Calculated properties

formula	case	method	remark	result
clean (100)-oriented TiC surface	reaction HfCp(NMe2)3 → C11H22HfN3* + H* (by C-H scission; HfCp(NMe2)3 = (cyclopentadienyl)tris(dimethylamido)hafnium), lateral cell area: 1.21 nm²	RPBE//r²SCAN+rVV10	not checked against measurements	reaction energy (from the separated reactants to the adsorbed products) 2.09 eV
clean Cu(111)	reaction [C4H10O3P]* + HfI4 → I* + [C4H10O3P]HfI3* at a full inhibitor layer of butylphosphonic acid (bound by BuPO3H2 → PC4H10O3* + ½ H2; 5.4 per nm²), less one molecule per cell,, lateral cell area 1.48 nm², under 10 Pa of gas	transition-state theory on optB88-vdW//r²SCAN+rVV10	not checked against measurements; a lower path may exist; from a constrained structure, not a true saddle; the reference layer relaxed to a lower form; the top may be a constrained point on the way into the layer; with estimated vibrations	log10 of the net rate per site in s⁻¹, ignoring competing reactions (150 °C) -23.1; log10 of the net rate per site in s⁻¹, ignoring competing reactions (250 °C) -18.9; log10 of the net rate per site in s⁻¹, ignoring competing reactions (350 °C) -16.0
clean (100)-oriented TiN surface	reaction C2H5O* → C2H5* + O* at a full inhibitor layer of ethanol (bound by EtOH → C2H5O* + ½ H2; 6.7 per nm²), lateral cell area: 1.78 nm²	rev-vdW-DF2//r²SCAN+rVV10	r2SCAN+rVV10 missed its lab check on layers' densities and losses; the products may lie far above their lowest places	reaction energy (to the adsorbed products) 0.97 eV
amorphous WO3 with 4.1 OH per nm² (a model of tungsten's native oxide)	reaction C5H13O3Si* + H* → C5H14O3Si at a full inhibitor layer of trimethoxy(propyl)silane (bound by Si(nPr)(OMe)3 + H* → SiC5H13O2* + CH4O; 2.0 per nm²), 1.46 nm² cell	optB88-vdW//r²SCAN+rVV10	r2SCAN+rVV10 missed its lab check on layers' densities and losses; one patch of a glass that a learned potential made; the reference surface relaxed to a lower form	activation barrier 1.87 eV; reaction energy (to the adsorbed products) 0.63 eV
bare Co(0001)	reaction Ru(acac)3 → Ru(acac)2* + acac* (Ru(acac)3 = tris(acetylacetonato)ruthenium), 1.47 nm² cell, gas at 10 Pa	transition-state theory on r²SCAN+rVV10	this method missed its lab check on sticking probabilities; from a constrained structure, not a true saddle; with estimated vibrations	log10 of the reverse rate constant in s⁻¹ (250 °C) 3.5
clean Mo(110)	MoCl5 adsorbed on a full inhibitor layer of benzenethiol (bound by PhSH → C6H5S* + ½ H2; 2.0 per nm²), less one molecule per cell,, lateral cell area: 1.54 nm²	transition-state theory on rev-vdW-DF2//r²SCAN+rVV10	not checked against measurements; its electronic state is in doubt; with estimated vibrations	Arrhenius activation energy of molecular desorption (400 °C) 6.34 eV; log10 of the rate constant of molecular desorption in s⁻¹ (250 °C) -43.1; log10 of the rate constant of molecular desorption in s⁻¹ (400 °C) -29.4; log10 of the rate constant of molecular desorption in s⁻¹ (550 °C) -20.8
amorphous Ta2O5 with 4.7 OH per nm², carrying the product of O-H* + Ru(acac)2(CO)2 → O-Ru(acac)(CO)2* + Hacac	reaction Ru(acac)(CO)2* + H2 → RuH(CO)2* + Hacac, 1.27 nm² cell, gas at 10 Pa	transition-state theory on HSE06-D3(BJ)//r²SCAN+rVV10	not checked against measurements; a lower path may exist; one patch of a glass that a learned potential made; the precursor's own reaction is doubtful; the reference surface relaxed to a lower form; the slab has a lower form	Arrhenius activation energy of the reaction from the adsorbed state (250 °C) 1.67 eV; log10 of the rate constant of the reaction from the adsorbed state in s⁻¹ (250 °C) -5.5; log10 of the reverse rate constant in s⁻¹ (250 °C) -0.4; log10 of the reaction probability per collision (250 °C) -17.8
clean Ru(0001)	H2 adsorbed on a full inhibitor layer of diethyl sulfide (bound by Et2S → C2H5S* + C2H5*; 2.5 per nm²), lateral cell area: 1.57 nm²	r²SCAN+rVV10	this method missed its lab check on layers' densities and losses; a bond of the adsorbed molecule is much longer than in the gas; the reference surface relaxed to a lower form	molecular adsorption energy (negative if bound) -0.57 eV